Calculated properties

When YRhSb in F-43m is calculated with DFT (PBEsol), the near-Fermi-level density of states (DOS, window half-width ≈ 0.4 eV) is 0.923 states/eV per atom.
When a chlorine-for-oxygen substitution (Cl(O)) in BaCu2O4 in I4_1/a (substituted fraction x = 1/16) is calculated with SevenNet-0 (machine-learned potential), the energy of substitution is 0.48 eV.
When CsSnBi in P6_3mc is calculated with r2SCAN meta-GGA, the mean atomic volume is 44.1 Å3/atom.
We ran HSE06 hybrid DFT on thortveitite (Sc2Si2O7) and found that its calculated maximum bandgap in the neighbourhood of the Fermi energy is 6.371 eV and its calculated HOMO-LUMO energy gap ΔE_HL is 6.371 eV.
When Ca3MgO12 in C2 is calculated with HSE06+BSE, the exciton binding energy (lowest direct state) is 2.683 eV.
We ran DD-RSH-CAM on TlCdF2Cl in P4mm and found that its calculated maximum bandgap in the neighbourhood of the Fermi energy is 5.152 eV and its calculated HOMO-LUMO energy gap ΔE_HL is 5.152 eV.
When ordered PtTe0.875Se0.125 in R3m is calculated with r²SCAN+D3(BJ), the ρ is 11.72 g/cc, the average nearest-neighbor distance ⟨d_NN⟩ is 2.560 Å, the lattice constant a is 7.862 Å, the lattice parameter c is 20.11 Å, the mean bond length at the Te site for 3-fold coordination is 2.592 Å and the mean bond length at the Se site for 3-fold coordination is 2.469 Å.
When a silicon-for-gold substitution (Si(Au)) in delta-AuSn in P6_3/mmc (substituted fraction x = 1/16) is calculated with DFT (PBEsol), the energy of substitution is 0.96 eV.
We ran r2SCAN meta-GGA on Hf3MoRu2(110) surface in P4/mmm (6.8 Å thick) and found that its near-Fermi-level density of states (DOS, window half-width ≈ 0.2 eV) is 1.047 states/eV per atom.
We ran DFT (PBEsol) on a (10-11) film of Ta7Cr6 (about 8 Å thick, with W for the outermost Cr) and found that its near-Fermi-level density of states (DOS, window half-width ≈ 0.2 eV) is 1.130 states/eV per atom.
We ran AM05 on a neutral aluminum-on-antimony antisite defect (Al(Sb)) (site 1 of 2) in ordered AlP0.5Sb0.5 in R3m (72-atom supercell, referenced to the pure elements) (remark: doubtful: it includes the strain energy of another functional's geometry) and found that its energy of formation is 1.91 eV.
When SrSbO2Cl in Cmcm is calculated with DFT (PBEsol), the mean atomic volume is 18.3 Å3/atom.
When Cu substituting for Sn in SnHg3S4 in I-42m (1 in 4) is calculated with PET-OMAD-S (machine-learned potential), the energy of substitution is -0.52 eV.
We ran HSE06 hybrid DFT on a (110) film of Ru2AuAl3 (thickness t ≈ 11 Å (ordered-cell indices)) and found that its calculated E_g is 0.00 eV.
When Sn substituting for In in Mg2CuInSe4 in Cm (1 in 6) is calculated with HSEsol, the largest atomic spin magnetic moment is 0.113 μ_B.
We ran r2SCAN meta-GGA on RuPdGa2 in Fm-3m and found that its near-Fermi-level density of states (DOS, window half-width ≈ 0.4 eV) is 0.420 states/eV per atom.
We ran DFT (PBEsol) on a (100) film of SrAg5In (about 7 Å thick, with Au for the outermost Ag) and found that its near-Fermi-level density of states (DOS, window half-width ≈ 0.2 eV) is 0.355 states/eV per atom.
We ran DFT (PBEsol) on a bismuth-for-tin substitution (Bi(Sn)) (site 2 of 3) in La2Pt3AgSn4 in P-4m2 (substituted fraction x = 1/16) and found that its near-Fermi-level density of states (DOS, window half-width ≈ 0.4 eV) is 0.473 states/eV per atom.
We ran HSE06 hybrid DFT on PdNi2Al3(101) surface in P4/mmm (13.8 Å thick) and found that its work function Φ is 4.40 eV.
When the (010) surface of GaAl2P3 in Cmc21 (10.0 Å film) is calculated with DFT (PBEsol), the calculated E_g is 1.68 eV.
We ran DFT-LDA on a (11-20) film of SrAl2H2 (≈14-Å-thick layer) and found that its work function Φ is 3.93 eV.
We ran HSE06 hybrid DFT on a sheet of TaWS3Se (remark: doubtful) and found that its work function Φ is 5.71 eV.
When a (010) film of Ba2InPbP (about 10 Å thick, orientation given in the ordered crystal's axes, with aluminum in place of the outermost indium) is calculated with HSEsol, the calculated E_g^dir is 0.546 eV.
When Ra2LuMoO6 in Fm-3m is calculated with DFT (PBEsol), the mean atomic volume is 14.5 Å3/atom.
We ran r2SCAN meta-GGA on V8Ru(101) surface in I4/mmm (5.6 Å thick) and found that its surface formation energy is 3.07 J m⁻².
When the neutral niobium vacancy (V(Nb)) (site 4 of 5) in Nb5WC2N4 in P3m1 (supercell of 48 atoms) is calculated with r2SCAN meta-GGA, the average outward breathing displacement of the defect's nearest neighbours is 0.095 Å and the largest displacement of a host atom is 0.179 Å.
When a (100) film of Sc5SbSe5 (about 12 Å thick (on the ordered crystal's own axes), with In for the outermost Sc) is calculated with vdW-DF2 (remark: doubtful), the work function Φ is 5.44 eV.
When a neutral N vacancy (5-fold site) in Ba2VN3 in Cmcm (36-atom cell, from the pure elements) is calculated with DFT (PBEsol), the energy of formation is 2.46 eV.
We ran HSE06 hybrid DFT on AlBN2(100) surface in P-4m2 (9.8 Å thick) and found that its CBM depth below vacuum is 2.82 eV.
When the neutral cobalt vacancy (V(Co)) in Fe9Co2Pt in P4/mmm (supercell of 24 atoms) is calculated with HSEsol, the near-Fermi-level density of states (DOS, window half-width ≈ 0.4 eV) is 0.351 states/eV per atom, the spin polarization ratio near the Fermi energy is -41.95 %, the total spin moment per cell is 59.56 μ_B and the largest atomic spin magnetic moment is 3.246 μ_B.
When Ir2InO6 in P-31m is calculated with DFT (PBEsol) (remark: doubtful: the cell's symmetry or starting geometry may have kept it from a lower structure), the ΔE_f is -0.94 eV atom⁻¹.
When a bismuth-for-tantalum substitution (Bi(Ta)) in Ta2O5 in Cmmm (8.33% Bi doping) is calculated with HSE06 hybrid DFT, the lattice constant a is 3.851 Å, the length of lattice vector b is 13.08 Å, the lattice parameter c is 3.858 Å, the doped-site bond distance d_avg, averaged over the 6 nearest neighbours is 2.056 Å and the change in average atomic volume is 1.102 %.